{"formula": "wurtzite GaN", "sg": "P63mc", "case": "Ge on Ga's site next to Mn on Ga's site, charge 0, spin 5/2, about C1 symmetry, nucleus: Ga with 4 N at 1.90 to 1.96 Å, 3.18 Å from the atom with the most spin", "xc": "HSE06 hybrid DFT", "⁶⁹Ga quadrupole coupling constant [MHz]": -12.3, "asymmetry parameter η": 0.29, "Voronoi spin population of the atom [electrons]": 0.010, "atomic s spin population ρs (PAW sphere) [electrons]": 0.002, "p-projected spin magnetization within the atom's PAW sphere [electrons]": 0.003, "atomic d spin population ρd (PAW sphere) [electrons]": 0.003}